{"compound": "NiCoGeSi", "space_group": "Pmn2₁, #31", "method": "MS2", "density of states within about 0.2 eV of the Fermi energy [states/eV per atom]": 0.309}
{"compound": "fcc ruthenium", "method": "LDA", "density of states within about 0.2 eV of the Fermi energy [states/eV per atom]": 1.021, "average electron speed at the Fermi level [10⁵ m/s]": 7.117}